orthorhombic B1 C7 Cs1 [Amm2] | PBEsol | E_f: -0.1 eV atom⁻¹
LaScO3 [P3m1] | PBEsol (remark: doubtful: it includes the strain energy of another functional's geometry) | E_f: -3.5 eV atom⁻¹